formula; space group; system; theory; remark; result
Sc2In2AlN5; C2/m; -; PET-OMat-S (machine-learned potential); -; bulk elastic modulus 176 GPa
La3LuO6; P3m1; -; r²SCAN; -; cell volume per atom 15.5 Å³ per atom
TaSnSe2; P-6m2; -; MACE-MPA-0 (machine-learned potential); -; "elastic tensor component C44 8.10 GPa; Poisson's ratio ν_H in the Hill approximation 0.335"
SrGeNb2O8; C2/m; -3% biaxial strain in the (001) plane; PET-OMAD-S (machine-learned potential); -; lowest zone-center optical phonon frequency (negative if imaginary) 45.23 cm^-1
RuPdSi; P4/nmm; -; HSE12s; doubtful: it relaxed to a cell whose proportions differ from the given one's by over 8%; cell volume per atom 14.8 Å³ per atom
HfPS; P4/nmm; -; HISS; -; calculated bandgap 0.00 eV
LaAuSO2; P2_1; -; GW (G₀W₀@PBE); -; calculated E_g (direct) 2.783 eV
TaRuNiCu; P-1; -; rev-vdW-DF2; -; density of electronic states g(E) within roughly 0.4 eV on either side of the Fermi level 0.357 states/eV per atom
MgAg3; I4/mmm; -; r²SCAN; -; resistivity ρ at 300 K 2.9 uOhm cm
PtTiNb2S8; P3m1; -; r2SCAN+D3(BJ); -; "a-axis length 3.425 angstrom; lattice parameter c 22.78 angstrom; volumetric mass density 4.916 g cm⁻³; mean nearest-neighbour distance 2.438 angstrom; shortest Nb–X distance (X in the first shell) 2.482 angstrom; d_max from Nb to its first coordination shell 2.484 angstrom"
Ga2S2Te; Cc; -1.5% uniaxial strain along [100]; evGW0@PBEsol; -; calculated bandgap 2.94 eV
C2BrNO; P-1; -; HSE06+D3; -; "b-axis length 6.963 angstrom; lattice parameter c 7.687 angstrom; volumetric mass density 2.162 g cm⁻³; mean nearest-neighbour distance 1.316 angstrom; shortest O–X distance (X in the first shell) 1.191 angstrom; d_max from O to its first coordination shell 1.191 angstrom"
NbSn3S2Se6; P3m1; at the lattice parameters of NbMo3S2Se6; r2SCAN+D3(BJ); -; "mean nearest-neighbour distance 2.601 angstrom; ⟨d_NN⟩ (Sn site, 6-fold coordination) 2.634 angstrom"
In2AlNP2; P3m1; -; BLYP; doubtful: it includes the strain energy of another functional's geometry; enthalpy of formation -0.30 eV per atom
C11b Cr2Al; I4/mmm; uniaxial [100] strain of +1%; GGA-PBEsol; -; "density of electronic states g(E) within roughly 0.2 eV on either side of the Fermi level 0.858 states/eV per atom; average band velocity magnitude at E_F 2.697 10⁵ m/s; elastic strain energy 1.103 meV/atom; uniaxial tensile stress (negative in compression) 2.849 GPa"
Mg2CoPtSb2; P-4m2; -; r²SCAN; -; "density of electronic states g(E) within roughly 0.4 eV on either side of the Fermi level 0.601 states/eV per atom; ω_max(Γ) of the simulation cell 294.7 cm^-1"
Co3Rh; Pm-3m; -; r²SCAN; -; net spin moment 1.73 μB per atom
In6P5Sb; C222; -; GGA-PBEsol; -; cell volume per atom 26.8 Å³ per atom
ordered AlAs0.75Sb0.25; P-4m2; -; r²SCAN; -; "lowest zone-center optical phonon frequency (negative if imaginary) 70.67 cm^-1; lattice thermal conductivity (κ_xx + κ_yy + κ_zz)/3 at 300 K 49.21 W/m-K; κ_L perpendicular to c at 300 K 55.37 W/m-K; lattice contribution to the c-axis thermal conductivity at 300 K 36.89 W/m-K; average κ_L at 300 K (isotopically pure) 49.93 W/m-K"
Zr3IrCuNiAl3; P-6; -; PET-OMat-S (machine-learned potential); -; bulk elastic modulus 131 GPa
Cd2La2CuAgP4; Cm; at the lattice parameters of Mg2La2CuAgP4; MACE-MPA-0 (machine-learned potential); without LO-TO splitting; highest optical phonon frequency at Γ 309 cm^-1
Zn5SSe2Te2; R3m; -; GGA-PBEsol; -; calculated bandgap 0.00 eV
CuAgHgSnSe2Te2; C2; biaxial ε_∥ = +0.8%, (010) plane; r²SCAN; -; lowest zone-center optical phonon frequency (negative if imaginary) 20.60 cm^-1
Ta2NbIr; P4/mmm; -; PET-OMat-S (machine-learned potential); -; lowest zone-center optical phonon frequency (negative if imaginary) 101.2 cm^-1